Simulation summary

We ran r²SCAN with HSE06's shift on non-crystalline indium gallium zinc oxide (In0.53Ga0.37Zn0.1O1.45) (remark: a learned potential made the glass) and found that its real part of the refractive index at 633 nm is 2.051.